Simulation summary

[r2SCAN] Sr₂NiCu₃Sb₄ (space group #115): small-sphere absorption in water over the 400–700 nm range = 19 μm²/μm³, small-sphere absorption in water over the 700–1350 nm range = 8.5 μm²/μm³
[r2SCAN] Ba₆Au₃Zn (space group #11): principal EFG component V_zz at the Zn site = -1.31 ×10²¹ V/m², electric field gradient asymmetry η at the zinc nucleus = 0.49, size of the Zn NMR quadrupolar coupling C_Q = 3.85 MHz, highest NQR transition frequency for Zn = 1.11 MHz